Calculated properties

formula, symmetry, system, functional, remark, impurity–vacancy binding energy (positive if attractive) [eV]
Ti2CN, I41/amd, "W migration by the vacancy mechanism, an ordered alloy, on Ti's site, paired with a vacancy of Ti", optB86b-vdW on r2SCAN geometries, not checked against measurements, 0.44
NiAl, Pm-3m, "vacancy-mediated migration of Ga, Al-site substitutional–vacancy pair, vacancy also on the Al site", PBEsol on r2SCAN geometries, not checked against measurements, 0.09
CuAl2, I4/mcm, "vacancy-mediated migration of Ge, Al-site substitutional–vacancy pair, vacancy also on the Al site", RPBE on r2SCAN geometries, not checked against measurements, 0.12
TiN, Fm-3m, "vacancy-mediated migration of Fe, Ti-site substitutional–vacancy pair, vacancy also on the Ti site", RPBE on r2SCAN geometries, not checked against measurements, -0.01
Ti2AlN, P63/mmc, "vacancy-mediated migration of Si, Al-site substitutional–vacancy pair, vacancy also on the Al site", DFT (r2SCAN), not checked against measurements, 0.17
NiSi, Pnma, "vacancy-mediated migration of Fe, replacing nickel, paired with a nickel vacancy, b the shortest and c the longest axis", PBEsol on r2SCAN geometries, not checked against measurements, 0.06
MoSi2, I4/mmm, "Li migration by the vacancy mechanism, on Si's site, paired with a vacancy of Si", DFT (r2SCAN), not checked against measurements; may not be converged with the cell's size, -0.66
Al3Sc, Pm-3m, "vacancy-mediated migration of Cu, Al-site substitutional–vacancy pair, vacancy also on the Al site", PBEsol on r2SCAN geometries, not checked against measurements, -0.09